1. 4H-silicon carbide [P6₃mc], Si-on-C antisite, C_k site, net magnetic moment 1 μB when the charge is +1 and 0 μB when it is 0: DD-r2SCAN (remark: such barriers missed their lab check, and real ones can be far lower) Marcus barrier for hole capture in charge state 0 0.00 eV
2. alpha-gallium nitride, complex of a Ga-site vacancy and Ga-site Sc, spin magnetic moments of 3 and 2 μB in charge states 0 and -1, respectively: hybrid DFT (HSE06) (remark: the spin is unsure; such barriers missed their lab check, and real ones can be far lower) Marcus barrier for hole capture in charge state -1 0.30 eV
3. monoclinic hafnia, Hf-site W, spin magnetic moments of 1 and 2 μB in charge states +1 and 0, respectively: HISS (remark: the host also self-traps holes; such barriers missed their lab check, and real ones can be far lower) Marcus barrier for hole capture in charge state 0 1.89 eV
4. diamond-cubic germanium, complex of substitutional Si and substitutional N, spin magnetic moments of 1 and 0 μB in charge states 0 and -1, respectively: hybrid DFT (HSE06) (remark: the carrier changes its orbital on the way; such barriers missed their lab check, and real ones can be far lower) nonradiative electron capture barrier in the Marcus approximation, charge state 0 before capture 0.03 eV, Marcus barrier for hole capture in charge state -1 0.00 eV
5. zinc-blende SiGe [F-43m], Rh on Si's site, an ordered alloy, net spin 1 μB at charge 0 and 0 μB at charge -1: DFT (r2SCAN) (remark: the same atoms are lower as another defect; the carrier changes its orbital on the way; a real capture probably passes through an excited state; such barriers missed their lab check, and real ones can be far lower) nonradiative electron capture barrier in the Marcus approximation, charge state 0 before capture 0.00 eV, Marcus barrier for hole capture in charge state -1 0.44 eV
6. β-Si3N4 [P63/m], S on N's site, on the N site with 3 Si neighbours at a mean 1.74 Å, net spin 0 μB at charge -1 and 1 μB at charge -2, in a metastable form at charge -1: hybrid DFT (HSE06) (remark: it has rearranged away from the named sites; one charge is never the lowest (negative U); such barriers missed their lab check, and real ones can be far lower) nonradiative electron capture barrier in the Marcus approximation, charge state -1 before capture 0.01 eV, Marcus barrier for hole capture in charge state -2 2.07 eV
7. diamond cubic silicon, As–vacancy pair, spin magnetic moments of 1 and 0 μB in charge states 0 and -1, respectively: DD-r2SCAN (remark: the spin is unsure; a lower electronic state was found; other motions may carry the capture; the carrier moves to other atoms on the way, and a lower barrier may exist; such barriers missed their lab check, and real ones can be far lower) Marcus barrier for hole capture in charge state -1 0.26 eV
8. wurtzite aluminum nitride, interstitial C, total magnetization (μB): 0 for q = +2, 1 for q = +1, metastable minimum for q = +2: DD-r2SCAN (remark: other motions may carry the capture; the carrier changes its orbital on the way; one vibration describes it poorly; such barriers missed their lab check, and real ones can be far lower) nonradiative electron capture barrier in the Marcus approximation, charge state +2 before capture 1.14 eV
9. beta-gallium(III) oxide, O-site As, at the O site with 3 Ga neighbors (average distance 1.91 Å), spin moment 0 μB in the +1 charge state and 1 μB in the 0 charge state, with the +1 charge state in a metastable structure: HISS (remark: a lower electronic state was found; one charge is never the lowest (negative U); one vibration describes it poorly; other motions may carry the capture; the host also self-traps holes; from an extrapolated curve; such barriers missed their lab check, and real ones can be far lower) Marcus barrier for hole capture in charge state 0 0.19 eV
10. m-zirconium dioxide, Zr-site vacancy, spin magnetic moments of 0 and 1 μB in charge states 0 and -1, respectively: hybrid DFT (HSE06) (remark: a lower electronic state was found; one vibration describes it poorly; the host also self-traps holes; from an extrapolated curve; such barriers missed their lab check, and real ones can be far lower) Marcus barrier for hole capture in charge state -1 0.12 eV
11. low quartz (silica), O-site vacancy, total magnetization (μB): 1 for q = +1, 0 for q = 0, metastable minimum for q = +1: DD-r2SCAN (remark: one charge is never the lowest (negative U); such barriers missed their lab check, and real ones can be far lower) Marcus barrier for hole capture in charge state 0 0.12 eV
12. alpha-aluminum oxide, Al-site Ir, spin magnetic moments of 1 and 2 μB in charge states -1 and -2, respectively: DFT (r2SCAN) (remark: one charge is never the lowest (negative U); the spin is unsure; from an extrapolated curve; such barriers missed their lab check, and real ones can be far lower) nonradiative electron capture barrier in the Marcus approximation, charge state -1 before capture 0.11 eV